Simulation summary

A neutral O vacancy (6-fold site) in Ba2PbRuO6 in I4/m (30-atom cell) was studied in r2SCAN+rVV10, where its N(E) within ~0.4 eV of EF equals 0.128 states/eV per atom, its electron spin polarization in an energy window around EF equals 42.54 %, its net spin magnetization integrated over the cell equals 8.572 μB and its maximum local spin moment equals 1.788 μB.